compound & space group & case & theory & result \\
\hline
LaPt2Au2 & Immm & - & PBEsol & D(E) averaged from about 0.4 eV below to about 0.4 eV above E$_F$ 0.380 states/eV per atom; Hill shear modulus 20.03 GPa; VRH-averaged elastic modulus E 57.36 GPa; maximum phonon frequency at Γ (simulation cell) 195.9 cm^-1; isotropic Poisson ratio (VRH) 0.432; speed of sound (longitudinal, polycrystalline) 3.289 km s⁻¹ \\
Hf8CN5 & Cm & neutral O interstitial, 28-atom cell & r²SCAN & D(E) averaged from about 0.4 eV below to about 0.4 eV above E$_F$ 0.394 states/eV per atom \\
Sr2CaPd4In3 & C222 & - & AM05 & D(E) averaged from about 0.4 eV below to about 0.4 eV above E$_F$ 0.542 states/eV per atom \\
Sc2Rh5B2Si & P4/mbm & Ge substituting for Si, 1 in 4 & HISS & D(E) averaged from about 0.4 eV below to about 0.4 eV above E$_F$ 0.158 states/eV per atom \\
In$_4$PtMg & I4/mcm, No. 140 & nickel substituting for platinum (Ni$_{Pt}$), 1/4 substitution & WC & D(E) averaged from about 0.4 eV below to about 0.4 eV above E$_F$ 0.389 states/eV per atom \\
HfTiS2Se2 & P3m1 & As substituting for S (site 2 of 4), 1 in 12 & rVV10 & D(E) averaged from about 0.4 eV below to about 0.4 eV above E$_F$ 0.331 states/eV per atom \\
Ti$_2$GeN & P6$_3$/mmc, No. 194 & - & HSE12s & D(E) averaged from about 0.4 eV below to about 0.4 eV above E$_F$ 0.439 states/eV per atom \\
RhLaMgSi$_2$ & I$\bar{4}$m2, No. 119 & bismuth substituting for silicon (Bi$_{Si}$), 1/10 substitution & r²SCAN & D(E) averaged from about 0.4 eV below to about 0.4 eV above E$_F$ 0.414 states/eV per atom \\
rocksalt CdSe & - & yttrium substituting for cadmium (Y$_{Cd}$), 1/16 substitution & PBEsol & D(E) averaged from about 0.4 eV below to about 0.4 eV above E$_F$ 0.068 states/eV per atom \\
In$_8$Ir$_2$CaSr & Pmm2, No. 25 & - & r²SCAN+rVV10 & D(E) averaged from about 0.4 eV below to about 0.4 eV above E$_F$ 0.266 states/eV per atom \\
Cr & Pm-3n & - & HSEsol & D(E) averaged from about 0.4 eV below to about 0.4 eV above E$_F$ 0.394 states/eV per atom \\
beta-Cr2N & P-31m & In substituting for Cr, 1 in 18 & optB88-vdW & D(E) averaged from about 0.4 eV below to about 0.4 eV above E$_F$ 1.063 states/eV per atom \\
Sc5TiAs6 & C2/m & - & r²SCAN+SOC & D(E) averaged from about 0.4 eV below to about 0.4 eV above E$_F$ 0.302 states/eV per atom \\
Pt$_3$Rh$_2$ & I4/mmm, No. 139 & neutral platinum-on-rhodium antisite (Pt$_{Rh}$), periodic cell with 45 atoms & r²SCAN & D(E) averaged from about 0.4 eV below to about 0.4 eV above E$_F$ 1.524 states/eV per atom \\
Pt$_2$MoSi$_3$ & Pmc2$_1$, No. 26 & tin substituting for silicon (Sn$_{Si}$) (next to 1 Mo, 5 Pt and 2 Si), 1/12 substitution & LDA & D(E) averaged from about 0.4 eV below to about 0.4 eV above E$_F$ 0.225 states/eV per atom \\
CdRe$_3$Ge$_2$ & P6/mmm, No. 191 & - & HISS & D(E) averaged from about 0.4 eV below to about 0.4 eV above E$_F$ 0.405 states/eV per atom \\
Al$_5$RhZr & P4/mmm, No. 123 & - & OFR2 & D(E) averaged from about 0.4 eV below to about 0.4 eV above E$_F$ 0.311 states/eV per atom \\
Y2AsSb & R-3m & - & HISS & D(E) averaged from about 0.4 eV below to about 0.4 eV above E$_F$ 0.075 states/eV per atom \\
BiAg$_3$Au$_4$ & Pmma, No. 51 & cadmium substituting for gold (Cd$_{Au}$) (site 1 of 2), 1/16 substitution & r²SCAN+SOC & D(E) averaged from about 0.4 eV below to about 0.4 eV above E$_F$ 0.287 states/eV per atom \\
InTi$_4$N & P2$_1$/m, No. 11 & lead substituting for indium (Pb$_{In}$), 1/4 substitution & PBEsol & D(E) averaged from about 0.4 eV below to about 0.4 eV above E$_F$ 0.889 states/eV per atom \\
Ti$_4$CN$_2$ & P1, No. 1 & - & r²SCAN & D(E) averaged from about 0.4 eV below to about 0.4 eV above E$_F$ 0.353 states/eV per atom \\
Al$_2$CuRu & Fm$\bar{3}$m, No. 225 & - & r²SCAN & D(E) averaged from about 0.4 eV below to about 0.4 eV above E$_F$ 0.400 states/eV per atom \\
SnSi3C & C2/m & - & BLYP & D(E) averaged from about 0.4 eV below to about 0.4 eV above E$_F$ 0.295 states/eV per atom \\
V3Ga2N & P4132 & Cl substituting for N, 1 in 4 & r²SCAN & D(E) averaged from about 0.4 eV below to about 0.4 eV above E$_F$ 0.662 states/eV per atom \\
AgRu$_5$MoW & Amm2, No. 38 & - & HISS & D(E) averaged from about 0.4 eV below to about 0.4 eV above E$_F$ 0.408 states/eV per atom \\
Pt$_2$V$_2$SSe$_7$ & Pm, No. 6 & neutral selenium-site vacancy (v$_{Se}$) (site 1 of 7), periodic cell with 24 atoms & r²SCAN+D3(BJ) & D(E) averaged from about 0.4 eV below to about 0.4 eV above E$_F$ 0.338 states/eV per atom; near-E$_F$ spin polarization 40.61 %; net μ$_{spin}$ per cell 3.663 μ_B; highest spin moment of any atom 1.271 μ_B \\
Hf$_2$Mg$_2$SbAs & Cmcm, No. 63 & - & BLYP & D(E) averaged from about 0.4 eV below to about 0.4 eV above E$_F$ 0.416 states/eV per atom \\
In$_8$IrO$_8$ & I4/mmm, No. 139 & neutral oxygen-site vacancy (V$_{O}$), periodic cell with 34 atoms & PBEsol & D(E) averaged from about 0.4 eV below to about 0.4 eV above E$_F$ 0.182 states/eV per atom; net μ$_{spin}$ per cell 0.000 μ_B; highest spin moment of any atom 0.000 μ_B \\
Hg$_5$InCa$_{10}$ & Cmmm, No. 65 & dopants on nearby sites & r²SCAN & D(E) averaged from about 0.4 eV below to about 0.4 eV above E$_F$ 0.831 states/eV per atom; energy change ΔE on forming the pair from isolated defects -0.054 eV \\
NiPdGe & P4/nmm, No. 129 & neutral helium interstitial (He$_{i}$), periodic cell with 24 atoms & HSE06 & D(E) averaged from about 0.4 eV below to about 0.4 eV above E$_F$ 0.155 states/eV per atom \\
Zn$_2$CuIrBa$_4$ & P$\bar{6}$m2, No. 187 & - & optPBE-vdW & D(E) averaged from about 0.4 eV below to about 0.4 eV above E$_F$ 0.796 states/eV per atom \\
Ni6Au2Sn4BiSb & P1 & - & HSE06 & D(E) averaged from about 0.4 eV below to about 0.4 eV above E$_F$ 0.340 states/eV per atom; Ni$_3$AuSn$_2$Sb–Ni$_3$AuSn$_2$Bi mixing energy (Cm endmembers as reference) 0.440 meV atom⁻¹ \\